First-principles data

YSc₂ (space group P6/mmm) | r²SCAN | V/N: 28 Å³ per atom
K2Sr8Te9 (space group R-3m) | vdW-DF-cx | formation energy per atom: -1.6 eV atom⁻¹
ZrNb₃N₅ (space group Cm) | r²SCAN | mean surface energy of the equilibrium morphology: 1.42 J m-2 | fractional area of the dominant set of symmetry-equivalent faces on the Wulff polyhedron: 34 % | ECS flatness: 1.03 | elongation of the equilibrium crystal shape: 1.04 | sphericity of the Wulff shape: 0.84 | formation energy at a particle size of 5 nm: -1.213 eV atom⁻¹
NaCu₉ (space group P-3) | r2SCAN+rVV10 | magnetic moment: 0.0 μB per atom
Sr₇Zr(BO₃)₆ (space group R-3) | r²SCAN | density: 4.11 g/cm³ | formation energy ΔE_cp relative to the most competing phases: -1 meV atom⁻¹ | energy of cohesion: 6.45 eV atom⁻¹
Sr₃Nb₄O₁₂ (space group Pnma) | r²SCAN | V/N: 13 Å³ per atom
B₂S₃ (space group P-6c2), (0001) surface plane | r2SCAN+rVV10 | surface energy σ: 0.1 J m-2
W₂N (space group P6₃/mmc) | r²SCAN | formation energy per atom: -0.2 eV atom⁻¹; vs measured: W2N (Fm-3m): formation enthalpy = -17.2 kcal/mol, or -0.249 eV/atom (298 K)